DFT results

At the strained cells' levels (r²SCAN, without spin-orbit coupling) level, Ni2In2O7 (space group Fd-3m, no. 227) (temperature: 900, bands: hse06, carriers: electrons, doping: 19) shows an electron deformation potential of 3.1 eV.
At the HSE06, on the structure from r²SCAN+U, of the electrons alone, at long wavelengths level, SrMn(CO3)2 (space group R-3, no. 148) shows a linear birefringence of 0.186 and a RI of 1.654.
According to r²SCAN+U, KNbWO6 (space group Ima2) has a D_calc of 4.81 g cm⁻³ and a decomposition energy (negative if stable) of -8 meV/atom.
According to phonons at Γ and the response to a field (r²SCAN+rVV10), chalcopyrite silver gallium telluride (temperature: 600, bands: hse06, carriers: electrons, doping: 19) has a static relative permittivity supplied to AMSET of 12.0 and an effective polar-optical-phonon (POP) energy of 23 meV.
According to r2SCAN, Ti2Ni2GeSi (space group P-4m2, no. 115) has a magnetic moment per atom of 0.00 μ_B/atom.
According to DD-RSH-CAM with spin-orbit coupling, MgBe3Se4 (space group I-42m, no. 121) has a calculated difference between the lowest direct and fundamental band gaps (E_dir − Eg) in DD-RSH-CAM of 0.00 eV.
According to r2SCAN, Hf2C (space group R-3m, no. 166) has a magnetic moment per atom of 0.00 μ_B/atom.
According to r2SCAN, MgZn4InAlO8 (space group Pm, no. 6) has a ΔHf of -2.12 eV atom⁻¹.
At the Boltzmann equation in r²SCAN+rVV10 level, RbGaSb4 (space group Pnma, no. 62) (temperature: 300) shows an isotropic average of the lattice thermal conductivity tensor at 300 K (Boltzmann transport, r2SCAN meta-GGA) of 1.70 W m⁻¹ K⁻¹, a smallest principal value of the lattice thermal conductivity tensor at 300 K from the Boltzmann transport equation with r²SCAN of 0.76 W m⁻¹ K⁻¹, a r2SCAN Boltzmann-transport lattice thermal conductivity anisotropy (highest/lowest direction) at 300 K of 4.56, an average relative linewidth ⟨Γ/ω⟩ at 300 K from the r2SCAN phonon Boltzmann equation of 1.08 % and a ratio of coherence conductivity κc to total lattice thermal conductivity κL at 300 K (BTE with the r2SCAN functional) of 4.23 %.
According to evGW0, InGaSe3 (space group P61) has a calculated Eg of 2.72 eV.
At the r2SCAN level, the Mo2Pt (311) surface (space group Cmcm, no. 63) shows a WF of 4.61 eV.
According to r2SCAN, the KBa2V4Si2N11 (001) surface (space group P4bm, no. 100) (remark: may be polar) has a surface formation energy of 1.47 J/m2.
According to r²SCAN+rVV10, Y15Bi4Mg5AsSe15 (space group P4/mmm, no. 123) (wavelength: 555, thickness: 200) has a colour coordinate b* of -17, a chroma C* of 20, an α_sol (flat surface) of 57 %, a visible light transmittance of a film 200 nm thick of 8 %, a spectral width of the hyperbolic region of 0.00 eV and a reflectance difference between polarizations at 555 nm of 0 points.
According to r2SCAN, the Dy4MgAl3B16 (100) surface (space group Pmm2, no. 25) has a surface formation energy of 2.33 J/m2.
At the r2SCAN level, ScZr4Os5 (space group C2/m, no. 12) shows a volume of 17.3 Å3/atom.
According to HSE06, BiMg2GaO6 (space group R3, no. 146) has a calculated Eg of 2.71 eV.